Calculated properties

Calculations on a 2D form of SnPbSSe with GGA-PBEsol (remark: doubtful) yield a conduction band minimum below the vacuum level of 2.91 eV.